{"compound": "6-cation-layer brookite TiO2(001) slab in vacuum", "system": "indexed on a 9.2 × 5.4 × 5.1 Å cell, with 2 HF taken up on each face per 50 Å² cell", "method": "PBEsol on r²SCAN+rVV10 geometries", "remark": "not checked against measurements; these methods wrongly put other TiO2 phases below rutile", "formation energy from bulk rutile (P42/mnm) and free HF molecules at 0 K [meV per cation]": -37.5, "bulk energy of the corresponding polymorph with respect to rutile (P42/mnm) [meV per cation]": -41.9}
{"compound": "the aqueous equilibrium [In(H2O)6]³⁺ + C7H4O3²⁻ ⇌ [In(C7H5O3)(OH)(H2O)4]⁺ + H2O", "system": "ligand, in any protonation state: salicylate", "method": "ωB97M-V/C-PCM//B3LYP-D4 with no outer waters", "remark": "the same calculation in ωB97M-V/SMD missed its lab check", "common logarithm of the equilibrium binding constant at 25 °C": 47.4}
{"compound": "non-crystalline In–Ga–Zn oxide with [In]:[Ga]:[Zn] = 5:1:6", "system": "O atom (bonded to 2 In, 1 Ga and 1 Zn; 2.19 Å from the defect) at interstitial H (charge +1; as a hydroxyl; nearest metals Zn at 2.3 Å, In at 2.4 Å, In at 2.5 Å, Zn at 2.6 Å and In at 3.0 Å)", "method": "r²SCAN", "remark": "such values missed their lab check; a learned potential made the glass", "electric quadrupole coupling constant C_Q of the O-17 nucleus [MHz]": -2.64, "quadrupole asymmetry parameter η": 0.88}
{"compound": "F-terminated amorphous Al2O3 (7.2 F nm⁻²)", "system": "reaction HfCl4 → HfCl3* + Cl*, 1.11 nm² cell, gas at 10 Pa", "method": "transition-state theory on rev-vdW-DF2//r²SCAN+rVV10", "remark": "this method missed its lab check on sticking probabilities; an unconfirmed saddle; includes a rearrangement of the surface; one patch of a glass that a learned potential made; the product can fall back, so it assumes a further step that takes 1 s; the slab has a lower form; with estimated vibrations", "log10(r_net / s⁻¹) per site at 150 °C, competing reactions neglected": 2.1, "log10(r_net / s⁻¹) per site at 250 °C, competing reactions neglected": -1.0, "log10(r_net / s⁻¹) per site at 350 °C, competing reactions neglected": -3.1, "log10(r_net / s⁻¹) per site at 450 °C, competing reactions neglected": -4.6}
{"compound": "isolated K atom on defective free-standing ML 1T-TiS2 (one V_S, upper S sublayer)", "system": "where it lands from below", "method": "r²SCAN+rVV10", "atoms-in-molecules (AIM) charge on K [e]": 0.90, "Hirshfeld-partitioned spin magnetization on K [Bohr magnetons]": 0.00, "spin moment of the whole cell (N↑ − N↓) [Bohr magnetons]": 3, "shortest K-S distance [Å]": 3.07}
{"compound": "diamond cubic silicon", "system": "Be at a substitutional site (Be_Si), charge -1, spin 1/2, about C3v symmetry, nucleus: Si with 4 Si at 2.36 to 2.37 Å, 3.93 Å from the atom with the most spin, mean of 3 alike", "method": "r²SCAN on HSE06 geometries", "remark": "probably depends on the cell's size; the isotropic part lacks core polarization", "isotropic HFCC of ²⁹Si [MHz]": -9.84, "anisotropic HF interaction constant b for ²⁹Si (defined by A∥ = a + 2b) [MHz]": -3.81}
{"compound": "N–Ge pair (neutral atoms, isolated)", "system": "lowest electronic state found, classical scattering by the repulsive part of the potential, by centre-of-mass energy", "method": "scalar-relativistic MP2", "remark": "not checked against measurements", "diffusion cross section at 100 eV [Å²]": 2.31, "diffusion cross section at 300 eV [Å²]": 1.29, "diffusion cross section at 1000 eV [Å²]": 0.607, "diffusion cross section at 3000 eV [Å²]": 0.266}
{"compound": "Mg at the (10-11)[1-210] symmetric tilt boundary in hexagonal close-packed Ru", "system": "substituting for Ru, 1.52 solute atoms per nm²", "method": "PBEsol + Landauer transport", "remark": "the same calculation in r2SCAN missed its lab check on pure metals' clean boundaries; may not be converged", "ΔRA relative to the clean boundary [fΩ m²]": 0.204, "RA product [fΩ m²]": 0.487, "1 − T̄ (T̄ = mean electron transmission probability) [%]": 44.1, "Landauer conductance per unit area [×10¹⁵ S/m²]": 0.9043}
{"compound": "orthorhombic CaCd2", "space_group": "#74", "system": "r2SCAN structure, axes a < b < c", "method": "HSE06 + Boltzmann transport with a constant relaxation time", "remark": "the same calculation in r2SCAN missed its lab check on Hall coefficients for a constant mean free path; a component's sign depends on the scattering that is assumed", "low-field ordinary Hall constant at 295 K for a field applied along the a direction (positive if hole-like) [×10⁻¹⁰ m³/C]": -0.181, "ordinary RH (B ∥ b, B → 0, 295 K) [×10⁻¹⁰ m³/C]": 2.34, "low-field ordinary RH (295 K, H ∥ c) [×10⁻¹⁰ m³/C]": 0.371, "direction-averaged ordinary low-field Hall coefficient RH at 295 K (negative for electrons) [×10⁻¹⁰ m³/C]": 0.843}
{"compound": "cubic boron nitride (BN)", "space_group": "#216", "system": "H interstitial defect (H_i), charge 0, spin 1/2, about C3v symmetry, nucleus: B with 4 N at 1.56 to 1.58 Å, 2.59 Å from the atom with the most spin, mean of 6 alike", "method": "HSE", "nuclear quadrupole coupling constant of ¹¹B [MHz]": -0.12, "spin-up minus spin-down electron count in the atom's Voronoi cell [electrons]": 0.008, "l = 0 projected spin population in the atom's PAW sphere [electrons]": 0.001, "atomic p spin population ρp (PAW sphere) [electrons]": 0.004}
{"compound": "aqueous oxidation of the Si-H bond of SiH-H on an edge of a ten-atom cage cut from silicon and capped with H, as on a (100) face (a cluster model of silicon) by peracetic acid", "system": "3 further explicit waters, etchant at 1 mol/L, multistep oxidation", "method": "ωB97M-V/SMD//B3LYP-D4", "remark": "this method missed its lab check", "gas-phase electronic component of the free-energy barrier at 25 °C [kJ/mol]": 93.0, "continuum solvation contribution to ΔG‡ at 25 °C [kJ/mol]": -14.2, "contribution of the zero-point energy change to the free energy of activation at 25 °C [kJ/mol]": -1.1, "ΔH_therm contribution to ΔG‡(25 °C) [kJ/mol]": 0.4, "-TΔS term in the Gibbs free energy barrier at 25 °C [kJ/mol]": 56.5}
{"compound": "gas-phase reaction AuMe(CNMe) → AuMe + CNMe", "system": "CNMe: methyl isocyanide", "method": "a collision-limit estimate on PBE0-D3(BJ)", "remark": "not checked against measurements", "log10 of an upper bound on the high-pressure rate constant in s⁻¹ at 200 °C": -2.5, "log10 of an upper bound on the high-pressure rate constant in s⁻¹ at 300 °C": 1.0, "log10 of an upper bound on the high-pressure rate constant in s⁻¹ at 400 °C": 3.4}